Simulation summary

| crystal | space group | case | method | calculated band gap [eV] |
|---|---|---|---|---|
| intermetallic W2CoAl3 | R-3m | +3% biaxial strain in the (0001) plane | DFT (r2SCAN) | 0.00 |